Computed values

formula	system	method	remark	estimated residual outward kinetic energy of HfClO2 after escape, for a recoil energy of 25.35 eV [eV]	estimated residual outward kinetic energy of HfClO2 after escape, for a recoil energy of 26.74 eV [eV]	estimated residual outward kinetic energy of HfClO2 after escape, for a recoil energy of 28.49 eV [eV]
m-HfO2(-111) + 3.1 HCl nm⁻² (added to the bare surface)	recoil ejection of HfCl from the surface, HfCl launched as a whole along the outward normal, its Hf having 5 bonds to surface O and lying 2.47 Å below the outermost atom, 1.31 nm² surface cell, T = 0 K	r²SCAN molecular dynamics	not checked against measurements	0.21	1.91	3.51